DFT results

bare Ru(0001), reaction [C5H5N]* + Ru(PhEt)(Et-chd) → [C5H5N]Ru(PhEt)* + Et-chd (Ru(PhEt)(Et-chd) = (1-ethyl-1,4-cyclohexadiene)(ethylbenzene)ruthenium) at a full inhibitor layer of pyridine (bound by pyridine → pyridine*; 2.5 per nm²), less one molecule per cell,, 1.57 nm² cell
functional: rev-vdW-DF2//r²SCAN+rVV10
remark: not checked against measurements; from a constrained structure, not a true saddle; its electronic state is in doubt
transition-state energy (relative to the separated reactants): 0.87 eV
activation barrier (from the adsorbed state): 2.21 eV

clean W(110), reaction MoF6 → MoF5* + F* at a full inhibitor layer of 3-hexyne (bound by hexyne → C6H9* + ½ H2; 3.4 per nm²), A = 1.48 nm² per cell
functional: optB88-vdW//r²SCAN+rVV10
remark: not checked against measurements; from a constrained structure, not a true saddle; its electronic state is in doubt
transition-state energy (relative to the separated reactants): -0.66 eV
shift of the transition-state energy by the inhibitor (inhibited less uninhibited surface, each at its best site): 2.04 eV

amorphous SiO2 with 4.1 OH per nm², reaction O-H* + Hf(NMe2)4 → O-Hf(NMe2)3* + HNMe2 (Hf(NMe2)4 = tetrakis(dimethylamido)hafnium) at a full inhibitor layer of butyltrihydroxysilane (bound by Si(nBu)(OH)3 + H* → SiC4H11O2* + H2O; 2.8 per nm²), 1.45 nm² cell
functional: rev-vdW-DF2//r²SCAN+rVV10
remark: not checked against measurements; an unconfirmed saddle; one patch of a glass that a learned potential made; the slab has a lower form
transition-state energy (relative to the separated reactants): -0.17 eV
activation barrier (from the adsorbed state): 1.03 eV

amorphous Al2O3 with 7.2 OH per nm², reaction W(CO)6 → W(CO)5* + CO at a full inhibitor layer of (dimethylamino)trimethylsilane (bound by SiMe3(NMe2) + H* → SiC3H9* + C2H7N; 2.7 per nm²), 1.11 nm² cell
functional: r²SCAN+rVV10
remark: not checked against measurements; one patch of a glass that a learned potential made; the slab has a lower form
transition-state energy (relative to the separated reactants): 2.24 eV
activation barrier (from the adsorbed state): 2.87 eV
shift of the transition-state energy by the inhibitor (inhibited less uninhibited surface, each at its best site): 1.71 eV
reaction energy (from the separated reactants to the adsorbed products): 2.00 eV
reaction energy (from the separated reactants to the separated products): 1.35 eV

amorphous Si3N4 with 4.3 NH2 and 4.3 NH per 100 Å² of surface, reaction N-H* + HfCp(OMe)3 → N-Hf(C5H5)(OMe)2* + MeOH (HfCp(OMe)3 = (cyclopentadienyl)trimethoxohafnium) at a full inhibitor layer of acetylacetone (enol) (bound by Hacac + NH2* → C5H7O2* + NH3; 3.4 per nm²), less one molecule per cell,, A = 1.16 nm² per cell
functional: HSE06-D3(BJ)//r²SCAN+rVV10
remark: not checked against measurements; its edge-sharing tetrahedra may be unusually reactive; one patch of a glass that a learned potential made; the slab has a lower form
transition-state energy (relative to the separated reactants): 1.11 eV
activation barrier (from the adsorbed state): 1.81 eV
shift of the transition-state energy by the inhibitor (inhibited less uninhibited surface, each at its best site): 1.74 eV
reaction energy (from the separated reactants to the adsorbed products): 0.68 eV
reaction energy (from the separated reactants to the separated products): 0.81 eV

amorphous HfO2 film surface with an areal OH density of 6.7/nm², reaction HfCl4 → HfCl3* + Cl* at a full inhibitor layer of benzenethiol (bound by PhSH + OH* → C6H5S* + H2O; 4.2 per nm²), less one molecule per cell,, A = 1.19 nm² per cell
functional: HSE06-D3(BJ)//r²SCAN+rVV10
remark: not checked against measurements; one patch of a glass that a learned potential made; the top may be a constrained point on the way into the layer
transition-state energy (relative to the separated reactants): -0.66 eV
activation barrier (from the adsorbed state): 0.94 eV
shift of the transition-state energy by the inhibitor (inhibited less uninhibited surface, each at its best site): 1.71 eV

clean TiN(100) surface, reaction MoF6 → MoF6* (between the inhibitors) at a full inhibitor layer of butanal (bound by butanal → C4H7O* + ½ H2; 5.6 per nm²), less one molecule per cell,, A = 1.78 nm² per cell
functional: optB88-vdW//r²SCAN+rVV10
remark: not checked against measurements; a lower path may exist; the top may be a constrained point on the way into the layer
transition-state energy (relative to the separated reactants): -1.30 eV
activation barrier (from the adsorbed state): 1.97 eV